According to HSE06 hybrid DFT, AgPt7 [Fm-3m] (remark: without LO-TO splitting) has a highest optical phonon frequency at Γ of 216 cm-1.